DFT results

HSE run on monoclinic hafnium dioxide (space group P2_1/c), Hg on the Hf site, global-minimum configuration found for each charge state (remark: the supercell may bias an open shell's anisotropy; a charge isn't stable at this strain; not checked against measurements) finished: change in defect formation energy at +1.5% volumetric strain under hydrostatic deformation, charge state -1, Fermi level at the VBM = -161 meV, change in defect formation energy at +2% biaxial strain in the (001) plane for charge state -1, with the Fermi level at the VBM = -383 meV